{"formula": "SrZn2F6", "sg": "P-31m, No. 162", "xc": "optB88-vdW", "remark": "doubtful: it includes the strain energy of another functional's geometry", "formation energy [eV per atom]": -3.03}
{"formula": "Fe2Ni3Ag", "sg": "P4/mmm, No. 123", "xc": "PET-OMat-S (machine-learned potential)", "formation energy [eV per atom]": 0.06}
{"formula": "Rh2CoAl4", "sg": "R-3m, No. 166", "xc": "r²SCAN+rVV10", "formation energy [eV per atom]": -0.76}
{"formula": "TaAgGa", "sg": "P4/nmm, No. 129", "xc": "PBEsol", "formation energy [eV per atom]": -0.02}
{"formula": "LuGa2N3", "sg": "Imm2", "xc": "r2SCAN", "formation energy [eV per atom]": -0.94}
{"formula": "Ta2W4Ti", "sg": "R-3m, No. 166", "xc": "r²SCAN+SOC", "formation energy [eV per atom]": -0.03}
{"formula": "Ba3AlO", "sg": "Pm-3m", "xc": "TM", "formation energy [eV per atom]": -1.12}
{"formula": "TaVGe", "sg": "Imma", "xc": "MACE-MPA-0 (machine-learned potential)", "formation energy [eV per atom]": -0.24}
{"formula": "CdNbNi2", "sg": "P4/mmm, No. 123", "xc": "BEEF-vdW", "formation energy [eV per atom]": -0.07}
{"formula": "BiSeO", "sg": "I4/mmm, No. 139", "xc": "r2SCAN", "formation energy [eV per atom]": -0.85}
{"formula": "MgZn6O7", "sg": "Imm2, No. 44", "xc": "MACE-MPA-0 (machine-learned potential)", "formation energy [eV per atom]": -1.74}
{"formula": "SrPtGe2", "sg": "R-3m, No. 166", "xc": "BEEF-vdW", "formation energy [eV per atom]": -0.65}
{"formula": "TaPO", "sg": "P2_1/c, No. 14", "xc": "r2SCAN", "formation energy [eV per atom]": -1.52}
{"formula": "ordered CdSe0.5Te0.5", "sg": "I-42d, No. 122", "xc": "r²SCAN+SOC", "remark": "doubtful: it includes the strain energy of another functional's geometry", "formation energy [eV per atom]": -0.65}
{"formula": "ordered Mg0.5Cd0.25Zn0.25O", "sg": "P4mm, No. 99", "xc": "MACE-MPA-0+D3(BJ) (machine-learned potential)", "formation energy [eV per atom]": -2.08}
{"formula": "ordered Na0.5Li0.5AuPbTe2", "sg": "P2, No. 3", "xc": "N12", "remark": "doubtful: it includes the strain energy of another functional's geometry", "formation energy [eV per atom]": -0.36}
{"formula": "Ag4SnSb", "sg": "P4/mmm", "xc": "PBEsol", "formation energy [eV per atom]": 0.04}
{"formula": "Si4GeSn3", "sg": "P-43m", "xc": "r2SCAN", "formation energy [eV per atom]": 0.14}
{"formula": "PbGe7", "sg": "I-42m, No. 121", "xc": "r²SCAN+SOC", "remark": "doubtful: it includes the strain energy of another functional's geometry", "formation energy [eV per atom]": 0.09}
{"formula": "ordered PbGe0.5Sn0.5", "sg": "R-3m, No. 166", "xc": "TM", "formation energy [eV per atom]": 0.31}
{"formula": "Cu2YBiO6", "sg": "R3, No. 146", "xc": "PBEsol", "formation energy [eV per atom]": -1.45}
{"formula": "La2AuAl7", "sg": "P-4m2", "xc": "OFR2", "formation energy [eV per atom]": -0.51}
{"formula": "ordered Zr1.5Ti0.5PTe2", "sg": "Pm, No. 6", "xc": "r²SCAN+D3(BJ)", "formation energy [eV per atom]": -1.22}
{"formula": "ScRh2Ni", "sg": "P4/mmm, No. 123", "xc": "r²SCAN+rVV10", "formation energy [eV per atom]": -0.56}